- H-elimination step cyclo[C(CH<sub>2</sub>CH<sub>3</sub>)CHCH(O)CHCH]* → cyclo[C(CHCH<sub>3</sub>)CHCH(O)CHCH]* + H* on an Ru(10-11) slab: rev-vdW-DF2 (remark: not checked against measurements) Δ<sub>r</sub>E for separately adsorbed species -0.60 eV
- *SiCH₃ → *CH₃ + *Si over Mo(110): RPBE//rev-vdW-DF2 (remark: not checked against measurements) Δ<sub>r</sub>E for separately adsorbed species 0.34 eV